Simulation summary

compound  space group  system  theory  surface energy [J/m²]
Be2As2O7  Pmn21  (110) surface  r2SCAN  0.53
Cu3GeS4(114) surface  I-42m, No. 121  -  r2SCAN+rVV10  0.75
OsTc7N4  R3m  (0001) surface  r2SCAN  1.24
WMoO6  P-1  (001) surface  r2SCAN+U  0.34
HoScHg(101) surface  Pnma, No. 62  -  r2SCAN  1.26
Zn3BeSi2O8  C2  (10-1) surface  r2SCAN  1.06
Mg8Pd9Sn8(110) surface  F-43m, No. 216  -  r2SCAN  1.00
calcite-type AlBO3(10-14) surface  -  -  r2SCAN  1.06